Computed values

We ran DFT-r2SCAN on Fe2RhPd9 [P4/mmm] and found that its magnetization is 0.75 T and its spin polarization at E_F is -68 %.
We ran DFT-r2SCAN on HfTi2Al [Cmcm] and found that its modulus of the Ti atomic spin moment with SO coupling is 0.34 Bohr magnetons.
When Mg2Ru2Si [P4/mbm] is calculated with DFT-r2SCAN, the net magnetization is 0.00 μB per atom.
We ran DFT-r2SCAN on Ba3CuRu2O9 [C2/m] and found that its calculated E_g^dir is 0.39 eV.
We ran DFT-r2SCAN on tetragonal Co2IrV [P4/mmm] and found that its magnetization is 0.42 T and its spin polarization at E_F is -73 %.
When cubic CaRh4Zr [F-43m] is calculated with DFT-r2SCAN, the second-order elastic constant C11 is 252 GPa, the second-order elastic constant C12 is 140 GPa and the second-order elastic constant C44 is 91.6 GPa.
We ran DFT-r2SCAN on Pd2AuAl2 [P4/mbm] and found that its second-order elastic constant C11 is 214 GPa, its second-order elastic constant C12 is 130 GPa, its second-order elastic constant C13 is 125 GPa, its second-order elastic constant C33 is 201 GPa, its second-order elastic constant C44 is 56.9 GPa and its second-order elastic constant C66 is 47.3 GPa.
We ran DFT-r2SCAN on tetragonal ordered Hf0.5Ti0.5Pd3 [P4/mmm] and found that its second-order elastic constant C11 is 289 GPa, its second-order elastic constant C12 is 151 GPa, its second-order elastic constant C13 is 149 GPa, its second-order elastic constant C33 is 286 GPa, its second-order elastic constant C44 is 113 GPa and its second-order elastic constant C66 is 114 GPa.
When monoclinic CrHf2K2S6 [C2/m] is calculated with DFT-r2SCAN, the electron DOS mass m_de is 4.9 m0, the effective density of states in the conduction band at room temperature is 2.7e+20 cm⁻³, the energy separation to the next conduction band of the same spin is 0.07 eV, the effective hole mass is 5.5 m0, the hole DOS mass m_dh is 6.4 m0 and the valence-band effective DOS at room temperature is 4e+20 cm⁻³.
We ran r2SCAN+rVV10 on monoclinic AsTe5Zr4 [C2/m] and found that its distance between the nearest zirconium and arsenic atoms is 2.65 Å and its distance between the nearest zirconium and tellurium atoms is 2.87 Å.
When triclinic Ge6N14Sr17 [P-1] is calculated with DFT-r2SCAN, the E_f is -0.78 eV atom⁻¹.
When 119Sn Mössbauer spectroscopy of tetragonal Pd2SnZr2 [P4/mbm] is calculated with DFT-r2SCAN, the Sn isomer shift δ (vs. CaSnO3 or SnO2) is 1.61 mm/s, the Mössbauer quadrupole splitting of tin is -0.72 mm/s, the main component V_zz of the EFG tensor at Sn is 8.67 ×10²¹ V/m² and the EFG asymmetry (Sn) is 0.00.
When tetragonal AlAu3Ba2Ga4 [P-4m2] is calculated with DFT-r2SCAN, the distance between the nearest gold and gallium atoms is 2.65 Å, the distance between the nearest gallium and aluminum atoms is 2.69 Å and the distance between the nearest barium and gallium atoms is 3.47 Å.
We ran DFT-r2SCAN on tetragonal CrPd3Pt12 [P4/mmm] and found that its calculated energy band gap is 0.00 eV.
When orthorhombic AlPdYb [Pnma] is calculated with DFT-r2SCAN, the main component V_zz of the EFG tensor at Pd is 9.43 ×10²¹ V/m², the EFG asymmetry (Pd) is 0.32, the modulus of the palladium nuclear quadrupole coupling e²Qq/h is 151 MHz, the maximum palladium nuclear quadrupole resonance (NQR) frequency is 44.3 MHz, the main component V_zz of the EFG tensor at Al is -1.23 ×10²¹ V/m² and the EFG asymmetry (Al) is 0.03.
We ran DFT-r2SCAN on LaFeCN [P4/nmm] and found that its second-order elastic constant C11 is 255 GPa, its second-order elastic constant C12 is 189 GPa, its second-order elastic constant C13 is 70.4 GPa, its second-order elastic constant C33 is 309 GPa, its second-order elastic constant C44 is 73.0 GPa and its second-order elastic constant C66 is 153 GPa.
We ran r2SCAN+U on monoclinic NiSeO4·H2O [C2/c] and found that its conduction-band effective mass 13° off the bc-plane normal is 0.50 m0, its b-axis electron effective mass is 0.55 m0 and its electron mass 13° off the c-axis is 0.65 m0.
We ran r2SCAN+U on ZnCoF4 [P21/c] and found that its modulus of the cobalt nuclear quadrupole coupling e²Qq/h is 98.9 MHz and its maximum cobalt nuclear quadrupole resonance (NQR) frequency is 21.2 MHz.
When monoclinic Cu2Ga2Pt2Zn [C2/m] is calculated with DFT-r2SCAN, the density of electronic states at ε_F is 0.21 per eV per atom.
When tetragonal NiRhSn4 [I4/mcm] is calculated with DFT-r2SCAN, the small-sphere absorption in water over the 400–700 nm range is 12 μm²/μm³ and the small-sphere absorption in water over the 700–1350 nm range is 4.4 μm²/μm³.
When orthorhombic Pt5Sc3 [Cmmm] is calculated with DFT-r2SCAN, the Drude plasma energy ħΩ_p is 3.89 eV, the RMS Fermi velocity is 4.70 ×10⁵ m/s, the ρ_0λ product is 16.3 ×10⁻¹⁶ Ω m², the min. plasma freq. is 3.08 eV, the largest principal value of ω_p is 4.46 eV and the resistivity–mean free path product along the best axis is 13.0 ×10⁻¹⁶ Ω m².
We ran r2SCAN+rVV10 on orthorhombic Cl4Rb2Sr [Pbam] and found that its volume per atom is 33.4 Å³ per atom.
When rhombohedral Cr4MgO8 [R-3m] is calculated with r2SCAN+U, the net magnetization is 0.16 μB per atom.
We ran DFT-r2SCAN on Na2Cu2CrTe4 [C2/m] and found that its distance between the nearest copper and tellurium atoms is 2.60 Å, its distance between the nearest chromium and tellurium atoms is 2.78 Å and its distance between the nearest sodium and tellurium atoms is 3.23 Å.
We ran DFT-r2SCAN on tetragonal MgOSc2Zr [P4/mmm] and found that its second-order elastic constant C11 is 163 GPa, its second-order elastic constant C12 is 70.0 GPa, its second-order elastic constant C13 is 65.2 GPa, its second-order elastic constant C33 is 183 GPa, its second-order elastic constant C44 is 66.7 GPa and its second-order elastic constant C66 is 80.7 GPa.
When hexagonal Ni20P13Zr6 [P-6] is calculated with DFT-r2SCAN, the Drude plasma energy ħΩ_p is 1.66 eV, the RMS Fermi velocity is 1.63 ×10⁵ m/s, the ρ_0λ product is 33.7 ×10⁻¹⁶ Ω m², the min. plasma freq. is 1.15 eV, the largest principal value of ω_p is 2.38 eV and the resistivity–mean free path product along the best axis is 17.9 ×10⁻¹⁶ Ω m².
When Hf2Pt2AlBi [I-42d] is calculated with DFT-r2SCAN, the second-order elastic constant C11 is 214 GPa, the second-order elastic constant C12 is 107 GPa, the second-order elastic constant C13 is 103 GPa, the second-order elastic constant C33 is 214 GPa, the second-order elastic constant C44 is 72.6 GPa and the second-order elastic constant C66 is 71.4 GPa.
We ran DFT-HSE06 on trigonal GdN3Y2 [P-3m1] and found that its calculated energy band gap is 0.69 eV.
When Ba2NiPaO6 [Fm-3m] is calculated with r2SCAN+U, the unscreened free-carrier plasma energy ħω_p is 2.32 eV, the energy of the lowest plasmon mode is 1.31 eV, the width Δ(ħω) of the transparency band above the plasmon is 0.00 eV, the solar-weighted absorptance of an optically thick sample is 78 %, the light transmittance τ_v of a 10 nm layer is 95 % and the mean imaginary part of the interband dielectric function from 800 to 2500 nm is 2.6.
We ran DFT-r2SCAN on orthorhombic N7Pa3Pu [Cmcm] and found that its CBM effective mass is 2.30 m0.
When rhombohedral CoIr4 [R-3m] is calculated with DFT-r2SCAN (remark: metallic, and in good metals electrons carry most of the heat), the Pugh ratio (K/G) is 1.65, the longitudinal sound velocity v_L is 5.50 km/s, the shear wave velocity is 3.18 km/s, the mean sound speed is 3.53 km/s, the T_Debye is 440 K and the glass limit of κ_lat is 1.2 W m-1 K-1.
When monoclinic CaH5Sc [C2/c] is calculated with DFT-r2SCAN, the splitting of the top two valence bands is 1.32 eV.